First-principles data

2nd TS for Si-O cleavage with OH⁻(aq) as the etching species and the Si(OH)₃-OSi(OH)₃ cluster standing in for SiO₂, 2 further explicit waters, etchant at 1 mol/L, associative path; at this point: Si-O breaks
functional: B3LYP-D4/C-PCM
Si-O distance (bond to the leaving group): 2.222 Å
magnitude of the imaginary frequency: 162 cm-1